CaHOF (space group Pmn2_1, no. 31); hybrid DFT (HSE06); average volume per atom: 12.3 Å3/atom
Co4NiPtAl6 (space group C2/m); DFT (r2SCAN); average volume per atom: 12.1 Å3/atom
LaLuB4C4 (space group P4/m, no. 83); DFT-PBEsol; average volume per atom: 10.5 Å3/atom
Mg2Hg2ZnCd3S8 (space group Pm); DFT-PBEsol (remark: doubtful: it relaxed to a cell whose proportions differ from the given one's by over 8%); average volume per atom: 23.6 Å3/atom
Ba4PdAu (space group C2/c); SevenNet-l3i5 (machine-learned potential); average volume per atom: 48.7 Å3/atom
Ga4P3Bi (space group P-43m, no. 215); DFT (r2SCAN); average volume per atom: 22.8 Å3/atom
Lu2Sc2InN5 (space group C2, no. 5); MACE-MPA-0 (machine-learned potential); average volume per atom: 12.4 Å3/atom
FrNa2Li3P2 (space group R-3m, no. 166); hybrid DFT (HSE06); average volume per atom: 24.8 Å3/atom
RbNaMgO2 (space group C2/c, no. 15); r2SCAN+D3(BJ); average volume per atom: 15.5 Å3/atom
MgPtIn (space group I4mm); DFT (r2SCAN); average volume per atom: 17.9 Å3/atom
ordered Hf0.75Zr0.25RuCo4 (space group P-43m, no. 215); DFT (r2SCAN); average volume per atom: 12.8 Å3/atom
Y2PdGa (space group Fm-3m, no. 225); MACE-MPA-0 (machine-learned potential); average volume per atom: 22.6 Å3/atom
BaAgSn6 (space group P4/mmm); DFT (r2SCAN); average volume per atom: 30.5 Å3/atom
ordered Mg0.5Cd0.5TiN2 (space group Pc, no. 7); DFT (r2SCAN); average volume per atom: 13.2 Å3/atom
Al2In2NPAs2 (space group Pmm2); DFT-PBEsol; average volume per atom: 20.8 Å3/atom
Ti2Co3IrPt2 (space group C2/m, no. 12); DFT (r2SCAN) (remark: doubtful); average volume per atom: 13.5 Å3/atom
Ti2ZnN (space group Cmcm, no. 63); PET-OMat-S (machine-learned potential); average volume per atom: 12.8 Å3/atom
HfRu3C (space group R-3m, no. 166); DFT-PBEsol; average volume per atom: 13.2 Å3/atom
TaNbS5 (space group C2); PET-OMAD-S (machine-learned potential); average volume per atom: 20.3 Å3/atom
Hf3Ni2Si4 (space group C2/m, no. 12); SevenNet-l3i5 (machine-learned potential); average volume per atom: 15.2 Å3/atom
La2Y3PdPt (space group P-1, no. 2); OFR2; average volume per atom: 27.6 Å3/atom
Mn4AlFeCo2C8 (space group C2, no. 5); DFT (r2SCAN) (remark: doubtful); average volume per atom: 10.3 Å3/atom
BaMgAsH (space group P4/nmm, no. 129); DFT (r2SCAN); average volume per atom: 23.2 Å3/atom
CsRb2Na15As6 (space group P31m, no. 157); AM05; average volume per atom: 29.6 Å3/atom